Computed values

Task: estimate the PBE result for delta-MoN (P6_3mc, No. 186) (-2% uniaxial strain along [0001]).
Answer: a 5.784 angstrom, cell length c 5.559 angstrom, crystal density 9.069 g/cm^3, mean nearest-neighbor separation 2.142 angstrom, shortest Mo nearest-neighbour distance 2.130 angstrom and longest Mo bond length in the first coordination shell 2.211 angstrom
In experiments on unstrained MoN (hexagonal), the density is 9.2 g/cm³ (298 K). In experiments on unstrained MoN (hexagonal, P63mc), a = 5.725, c = 5.608 Å (superstructure cell with doubled axes).

Q: What does revPBE+D3 give for InBPAs (R3m, No. 160)?
A: The theoretical VBM–CBM gap is 0.00 eV.

Q: What does LDA give for NbW3Se8 (P-6m2) (+1% biaxial strain in the (0001) plane)?
A: The near-Fermi-level density of states (DOS, window half-width ≈ 0.4 eV) is 0.232 states/eV per atom.

Task: estimate the r²SCAN result for AsTe (Fm-3m, No. 225) (+2.4% uniaxial strain along [111]).
Answer: uniaxial tensile stress (negative in compression) 1.069 GPa

Q: What does PET-OMat-S+D3(BJ) (machine-learned potential) give for ordered Mo0.5W0.5S2 (P-6m2, No. 187) (+1% biaxial strain in the (0001) plane)?
A: The volume is 17.8 Å³ per atom.

Task: estimate the PBE+D3(BJ) result for LiBiO2 (P4mm, No. 99) (+4.5% biaxial strain in the (100) plane).
Answer: cell length c 3.712 angstrom, crystal density 7.220 g/cm^3, mean nearest-neighbor separation 2.041 angstrom, shortest Li nearest-neighbour distance 1.936 angstrom, longest Li bond length in the first coordination shell 2.063 angstrom and strain perpendicular to the (100) plane -5.266 %

Task: estimate the r2SCAN+rVV10 result for PtS2 (P-3m1, No. 164) (remark: doubtful: it relaxed to a cell whose proportions differ from the given one's by over 8%).
Answer: theoretical direct gap Eg,dir 1.036 eV

Task: estimate the LDA (VWN) result for SnHgSeTe (Pmm2, No. 25).
Answer: near-Fermi-level density of states (DOS, window half-width ≈ 0.2 eV) 0.214 states/eV per atom and average electron speed at the Fermi level 6.620 10⁵ m/s